Simulation summary

compound, space group, system, functional, remark, E_surf [J m⁻²]
Al₂Te₄O₁₁, P2₁/c, (001) surface plane, r2SCAN meta-GGA, -, 0.72
rock-salt SnAs, Fm-3m, (210) surface, r2SCAN meta-GGA, -, 0.51
Sc₃PtCu₂, P-3m1, (01-13) surface plane, r2SCAN meta-GGA, -, 1.45
Pt₈Si₂B, C2/m, (511) surface plane, r2SCAN meta-GGA, -, 1.74
Sb2Se2S, Pnma, (301) surface, r2SCAN+rVV10, -, 0.29
AgMg₂AlTe₄, I-4, (001) surface plane, r2SCAN+rVV10, -, 0.50
rock-salt strontium monoxide, Fm-3m, (100) surface plane, r2SCAN+rVV10, -, 0.76
Cu₂HgGeTe₃S, Cm, (221) surface plane, r2SCAN+rVV10, -, 0.47
Mn₂Co, Cmcm, (111) surface plane, r2SCAN meta-GGA, -, 2.30
TlTeS, P1, (10-1) surface plane, r2SCAN meta-GGA, -, 0.18
Bi₂Sn₃Te₆, R-3m, (0001) surface plane, r2SCAN+rVV10, -, 0.15
In₄PbBi₃, I4/mcm, (110) surface plane, r2SCAN+rVV10, -, 0.55
Hf₂CuSi₂, C2/m, (31-1) surface plane, r2SCAN meta-GGA, -, 1.97
Mg₄ZnS₅, R3m, (11-23) surface plane, r2SCAN+rVV10, may be polar, 0.90
Ruddlesden–Popper SrNd₂Al₂O₇, -, (103) surface plane, r2SCAN+rVV10, -, 1.87
Pr₃In₂Sn₃, Cmcm, (001) surface plane, r2SCAN meta-GGA, -, 0.99